Computed values

Pb₄S₇O (R3) was studied in r2SCAN (remark: doubtful: the cell and its end members may not have kept one structure), where its E_mix (ref. PbO₂ and PbS₂, both Pa3̄) equals 112.4 meV atom⁻¹.